Calculated properties

[transition-state theory on ωB97M(2)//PBE0-D3(BJ)] gas-phase reaction Al(nBu)Cl2 → AlHCl2 + C4H8, C4H8: 1-butene (remark: not checked against measurements): log10(k∞/s⁻¹) at 200 °C = -2.9, log10(k∞/s⁻¹) at 300 °C = -0.1, log10(k∞/s⁻¹) at 400 °C = 1.9